Crystal  Space group  Case  Theory  Remark  Result
W2Si  I4/mcm  Sn dopant on a Si site (Sn_Si), 1 in 8  AM05  doubtful: it includes the strain energy of another functional's geometry  substitution energy 4.2 eV
ordered AlAs0.2Sb0.8  I-4  neutral antisite Al on the Sb sublattice (Al_Sb), 40-atom cell, from the pure elements  PET-OMat-S (machine-learned potential)  -  formation energy 2.3 eV
TiWB2  Amm2  neutral missing W atom (v_W), 28-atom cell  HSE06 hybrid DFT  -  density of states within about 0.4 eV of the Fermi level 0.218 states/eV per atom
(110)-oriented YAg8 surface  I4/mmm  18.6 Å film  rev-vdW-DF2  -  density of states within about 0.2 eV of the Fermi level 0.468 states/eV per atom